DFT results

Calculations on the (100) surface of Cs2HgSnTe4 (space group I-42m) (4.5 Å film) with DFT-HSE06 yield an ionization potential of 5.45 eV.
With WC, we obtain for a (001) slab of PbCuAsO₄ (space group P1̄, #2) (15.0 Å thick film) an electron affinity of 4.73 eV.
Calculations on GaScY (space group P4/nmm, #129) with PET-MAD-S 1.6 (machine-learned potential) (remark: without LO-TO splitting) yield a top optical phonon of 235 cm⁻¹.
With v2-sregTM, we obtain for a (100) slab of Al₃CuRu₂ (space group P4/nmm, #129) (4.2 Å thick film) a density of states within about 0.2 eV of the Fermi level of 0.692 states/eV per atom.
Calculations on a neutral vacant Ag site (12-fold site) in Al₂CuAgTi₂ (space group Amm2, #38) (36-atom host supercell) with r2SCAN+D3(BJ) yield a density of states within about 0.4 eV of the Fermi level of 0.533 states/eV per atom, a spin polarisation near the Fermi level of -1.76 %, a net spin moment of the cell of 16.63 μB and a largest spin moment on one atom of 1.323 μB.
Calculations on a neutral vacant Zr site (13-fold site) in Zr₃Te₂ (space group I4/mmm, #139) (zirconium-rich, 25 atoms/cell) with rVV10 yield a defect formation energy of 2.38 eV.
With DFT-r2SCAN, we obtain for Ce₄B₃C₅ (space group Pmm2, #25) a calculated band gap of 0.00 eV.
Calculations on B2 AlCo with DFT-r2SCAN yield a density of states within about 0.4 eV of the Fermi level of 0.444 states/eV per atom.
Calculations on a substitutional Mo impurity at the Ta site in WTaSi (space group Pnma, #62) (substitution level 1/8) with MS0 yield a density of states within about 0.4 eV of the Fermi level of 0.584 states/eV per atom.
Calculations on HfVO4 (space group I41md) with DFT-r2SCAN yield a density of states within about 0.4 eV of the Fermi level of 0.251 states/eV per atom, a spin polarisation near the Fermi level of 99.95 % and a largest spin moment on one atom of 1.036 μB.
With optB88-vdW, we obtain for ZnNi₃Sc₂ (space group P6₃/mmc, #194) a calculated band gap of 0.00 eV.
With HSE12s, we obtain for Y₂GeCl₂ (space group R3̄m, #166) a calculated band gap of 0.47 eV.
Calculations on the (110) surface of MgLa3Y2 (space group P4/mmm) (10.3 Å film) with MACE-MPA-0 (machine-learned potential) yield a surface energy of 0.72 J/m².
Calculations on CuAg₈ (space group C2/m, #12) with vdW-DF3-opt2 yield a density of states within about 0.2 eV of the Fermi level of 0.269 states/eV per atom.
Calculations on Zn₄Cu₄Au (space group I4/mmm, #139) with DFT-HSE06 yield a volume of 13.7 Å³ per atom.
With DFT-HSE06, we obtain for a substitutional Fe impurity at the Si site (site 1 of 4) in 8H-SiC (space group P6₃mc, #186) (12.5% Fe doping) a lattice constant a of 3.067 Å, a lattice constant c of 20.12 Å, a mean distance from the doped site to its 4 nearest neighbours of 1.887 Å and a change in volume per atom of -0.222 %.
With SevenNet-0 (machine-learned potential), we obtain for a neutral Ti-on-Mn antisite defect in TiMnAgS₄ (space group Imma, #74) (28-atom supercell, referenced to the pure elements) a defect formation energy of -2.41 eV.
With PBEsol+DMFT, we obtain for a substitutional Cu impurity at the Ge site in D019 Mn₃Ge (substitution level 1/6) a largest lasting moment of a d shell in the paramagnet of 3.311 μB and a largest instantaneous moment of a d shell of 3.524 μB.
Calculations on a substitutional Bi impurity at the Si site in wurtz-stannite CdCu₂SiSe₄ (substitution level 1/4) with DFT-HSE06 yield a calculated widest gap near the Fermi level of 1.232 eV and a calculated gap between filled and empty levels of 0.000 eV.
Calculations on a (100) slab of Ni₂Pd₅ (space group I4/mmm, #139) (4.0 Å thick film) with r2SCAN+SOC yield a net moment of 0.53 μB per atom.
Calculations on RuNb₂Si₂ (space group P4/mbm, #127) with PET-MAD-S 1.6 (machine-learned potential) (remark: without LO-TO splitting) yield a top optical phonon of 456 cm⁻¹.
Calculations on Cu₂NiCo (space group R3̄m, #166) with DFT-r2SCAN (remark: doubtful: it includes the strain energy of another functional's geometry) yield an energy of formation of 0.07 eV per atom.
With DFT-PBEsol, we obtain for MoZr₂B₆ (space group P6/mmm, #191) a density of states within about 0.2 eV of the Fermi level of 0.432 states/eV per atom, a shear modulus (Hill average) of 194.3 GPa, a Young's modulus (Hill average) of 469.4 GPa, an elastic constant C11 of 571.6 GPa, an elastic constant C12 of 68.75 GPa and an elastic constant C13 of 198.6 GPa.
With r2SCAN+rVV10, we obtain for a neutral Mg-on-Se antisite defect (site 2 of 2) in MnMgSe₂O₈ (space group I4̄m2, #119) (36-atom host supercell) a net spin moment of the cell of 11 μB and a largest spin moment on one atom of 4.555 μB.
With PET-OMAD-S (machine-learned potential), we obtain for a substitutional Bi impurity at the Sn site (site 2 of 2) in SnSiGe₂ (space group R3m, #160) (substitution level 1/8) a substitution energy of 0.66 eV.
With DFT-PBEsol, we obtain for Sn₆In₅ (space group C2/m, #12) a volume of 26.9 Å³ per atom.
Calculations on a neutral Sn-on-Pt antisite defect in Pt₂Sn₂TaSe₁₀ (space group P3̄m1, #164) (45-atom host supercell) with optB88-vdW yield a density of states within about 0.4 eV of the Fermi level of 0.214 states/eV per atom.
With DFT-PBEsol, we obtain for a (110) slab of CsIO₃ (space group Pmn2₁, #31) (15.0 Å thick film) a surface energy of 0.24 J/m².
Calculations on arsenopyrite-type IrN₂ with HSEsol yield a calculated widest gap near the Fermi level of 1.085 eV and a calculated gap between filled and empty levels of 1.085 eV.
Calculations on Ge substituting for Ga in Ba2GaSn6 (space group Fm-3m) (1 in 4) with PET-MAD-S 1.6 (machine-learned potential) yield a substitution energy of 0.51 eV.
With r2SCAN-L, we obtain for Mg4ZnIn5 (space group P-1) (remark: doubtful) a density of states within about 0.2 eV of the Fermi level of 0.366 states/eV per atom.
Calculations on neutral interstitial Zn in Zn₃Sr₄Ge (space group Pmm2, #25) (32-atom supercell, referenced to the pure elements) with DFT-r2SCAN yield a defect formation energy of 0.51 eV.